DFT results

hybrid DFT (HSE06) run on interstitial O atom in a TiN(001)/amorphous ZrO₂/TiN(001) structure with 5.2 O/nm² added, 1.9 Å from the electrode's outer plane at interface 1, 8.6×10¹³ per cm² (remark: one site in one model) finished: number of electrons transferred from the defect to the electrode (Bader) = -0.94, oxygen Bader charge = -1.25 e
DFT (r2SCAN) run on Cl_O in the Pt(111)/m-HfO₂(010)/Pt(111) stack, 2.1 Å from the electrode's outer plane at interface 1, at a site bonded to 2 Hf + 1 Pt, 9.4×10¹³ per cm² (remark: one site in one model) finished: number of electrons transferred from the defect to the electrode (Bader) = 0.37, distance from the Cl atom to its nearest bonded neighbour, Pt = 2.4 angstrom, chlorine Bader charge = -0.62 e
LAK run on interstitial H in a stack of monoclinic HfO2(010) between Mo(110) electrodes with 5.6 more O per nm², 4.1 Å from the electrode's outer plane at interface 1, in the monoclinic HfO2, 9.4×10¹³ per cm² (remark: one site in one model; the defect moves or rebonds away from this site) finished: number of electrons transferred from the defect to the electrode (Bader) = -0.40, hydrogen Bader charge = -0.65 e
hybrid DFT (HSE06) run on Mg in place of Hf in the TiN(111)/Hf₀.₅Zr₀.₅O₂ (orthorhombic)/TiN(111) heterostructure with a surplus of 5.6 O per nm², 3.0 Å from the electrode's outer plane at interface 1, at a site bonded to 7 O, 6.3×10¹³ per cm² (remark: one site in one model; run without spin) finished: number of electrons transferred from the defect to the electrode (Bader) = -0.85, magnesium Bader charge = 1.76 e
DFT (PBEsol) run on N on O's site in a stack of orthorhombic Hf0.5Zr0.5O2 between W(001) electrodes with 6.0 more O per nm², 1.3 Å from the electrode's outer plane at interface 2, at a site bonded to 1 Hf + 2 W, 7.5×10¹³ per cm² (remark: one site in one model) finished: number of electrons transferred from the defect to the electrode (Bader) = -0.19, nitrogen Bader charge = -1.41 e
DFT (PBEsol) run on F interstitial in an electrode/dielectric/electrode stack of (001)-oriented monoclinic HfO₂ between TaC(001), 2.3 Å from the electrode's outer plane at interface 1, 7.5×10¹³ per cm² (remark: one site in one model) finished: number of electrons transferred from the defect to the electrode (Bader) = -0.43, fluorine Bader charge = -0.79 e
hybrid DFT (HSE06) run on an O vacancy in a stack of amorphous SiO2 between TiN(001) electrodes with 1.7 more O per nm², 3.9 Å from the electrode's outer plane at interface 1, in the amorphous SiO2, at a site bonded to 2 Si, 8.6×10¹³ per cm² (remark: one site in one model) finished: number of electrons transferred from the defect to the electrode (Bader) = 0.02, nearest Si-Si distance spanning the vacancy = 2.45 angstrom
LAK run on V_O in a TiN(001)-electrode stack of amorphous Al₂O₃, 2.0 Å from the electrode's outer plane at interface 2, at a site bonded to 2 Al + 1 Ti, 8.6×10¹³ per cm² (remark: one site in one model) finished: number of electrons transferred from the defect to the electrode (Bader) = 0.38